{"compound": "trigonal Li4Mo5N12NbV2", "space_group": "P321", "method": "r2SCAN", "largest atomic moment [μB]": 0.61, "magnetisation [T]": 0.06, "size of the spin polarisation at Fermi level [%]": 87, "lead of parallel spins over the best other order [meV per magnetic atom]": 5}
{"compound": "monoclinic S2Ti11", "space_group": "C2/m", "method": "r2SCAN", "largest atomic moment [μB]": 1.06, "magnetisation [T]": 0.00, "size of the spin polarisation at Fermi level [%]": 0.00, "lead of parallel spins over the best other order [meV per magnetic atom]": -56}
{"compound": "cubic Co2LiV", "space_group": "Fm-3m", "method": "r2SCAN", "largest atomic moment [μB]": 1.20, "magnetisation [T]": 0.00, "size of the spin polarisation at Fermi level [%]": 0.00}
{"compound": "CoAg6Sn", "space_group": "P31m", "method": "r2SCAN", "largest atomic moment [μB]": 1.69, "size of the spin polarisation at Fermi level [%]": 2}
{"compound": "cubic InMg2O4", "space_group": "Fd-3m", "method": "r2SCAN", "largest atomic moment [μB]": 0.24, "magnetisation [T]": 0.14, "size of the spin polarisation at Fermi level [%]": 99, "lead of parallel spins over the best other order [meV per magnetic atom]": 8}
{"compound": "MoCrB2", "space_group": "I41md", "method": "r2SCAN", "largest atomic moment [μB]": 1.08, "magnetisation [T]": 0.00, "size of the spin polarisation at Fermi level [%]": 0.00, "lead of parallel spins over the best other order [meV per magnetic atom]": -30.2}
{"compound": "zinc blende CrN", "method": "r2SCAN", "largest atomic moment [μB]": 1.80, "magnetisation [T]": 1.17, "size of the spin polarisation at Fermi level [%]": 3, "lead of parallel spins over the best other order [meV per magnetic atom]": 50, "experiment": "CrN (NaCl type): ordered moment = 2.4 μB (for Cr, low temperature, neutron diffraction)"}
{"compound": "Li2V3O5", "space_group": "P42/m", "method": "HSE06", "largest atomic moment [μB]": 1.70, "magnetisation [T]": 0.00}
{"compound": "orthorhombic As4BaHg2Mn4Sr2", "space_group": "Cmmm", "method": "r2SCAN", "largest atomic moment [μB]": 3.89, "magnetisation [T]": 0.00, "size of the spin polarisation at Fermi level [%]": 0.00, "lead of parallel spins over the best other order [meV per magnetic atom]": -394}
{"compound": "orthorhombic NbO5Y2", "space_group": "Pnma", "method": "r2SCAN", "largest atomic moment [μB]": 0.38, "magnetisation [T]": 0.00, "lead of parallel spins over the best other order [meV per magnetic atom]": -1}
{"compound": "monoclinic Gd2O5Zn2", "space_group": "Pm", "method": "r2SCAN", "remark": "the magnetic order is undecided", "largest atomic moment [μB]": 6.85, "magnetisation [T]": 0.17, "lead of parallel spins over the best other order [meV per magnetic atom]": -4}
{"compound": "BaCrRuH6", "space_group": "P43", "method": "r2SCAN", "largest atomic moment [μB]": 2.74, "magnetisation [T]": 0.00, "lead of parallel spins over the best other order [meV per magnetic atom]": -26.2}